At the r²SCAN level, Au at the Σ5 (001) twist grain boundary in bcc Mo (substituting on the most open Mo site, one solute atom per 0.99 nm²) (remark: this method missed its lab check) shows a segregation energy from substitutional solution in bulk molybdenum (negative when the solute is bound) of -1.17 eV.